| Compound | System | Functional | Remark | Result |
|---|---|---|---|---|
| Ca-doped polar orthorhombic (Pca2_1) HfO$_2$ with Ca on 3.12% of cation sites, compensating vacancies on 1.56% and uncompensated vacancies on 3.12% of the O sites | stress-free, Hf$_{31}$CaO$_{61}$ SQS supercell, one configuration | PBEsol | not checked against measurements | mean strain-clamped static permittivity, electronic plus ionic 22.5; orientationally averaged ε$_∞$ 5.49; static relative permittivity ε$_r$ along the long axis a at constant strain 20.1; static dielectric tensor component ε$_{22}$ at constant strain 24.1; low-frequency dielectric constant along [001], the polar axis, at constant strain 23.3 |
| β-Si$_3$N$_4$ | B$_{Si}$-Mg$_{Si}$ associate, ground-state configuration in each charge state | DD-r2SCAN | the supercell may bias an open shell's anisotropy; not checked against measurements | lowest principal elastic dipole moment at charge 0 (positive sign: defect expands the lattice) -11.1 eV; median of the three elastic dipole tensor eigenvalues for the defect with charge 0 (positive when the crystal tends to expand) 12.1 eV; largest principal value of the elastic dipole tensor in charge state 0 (positive for lattice expansion) 20.5 eV |